First-principles data

[r2SCAN+rVV10] (40-1)-oriented Zn2Sn2SbAs3 surface (C2, No. 5): surface energy = 0.8 J/m2
[r2SCAN] SrBiO2(NO3) (Cm, No. 8), (010) face (remark: perhaps lowered by a distortion): surface energy = 1.7 J/m2
[PBEsol] Ni5B2 (C2/c), (31-1) surface, no spin: surface energy = 2.8 J/m2
[r2SCAN] (210)-oriented CaMg4Au2 surface (P42/mnm, No. 136): surface energy = 0.9 J/m2
[r2SCAN] (112)-oriented tetragonal perovskite strontium hafnate surface: surface energy = 1.5 J/m2
[r2SCAN] (210)-oriented La32N31S surface (Pm-3m, No. 221): surface energy = 0.8 J/m2
[r2SCAN] (110)-oriented Rb16Hg7TiF32 surface (P4/mmm, No. 123) (remark: perhaps lowered by a distortion): surface energy = 0.2 J/m2
[r2SCAN] (331)-oriented zirconium dodecaboride surface (Fm-3m, No. 225): surface energy = 2.9 J/m2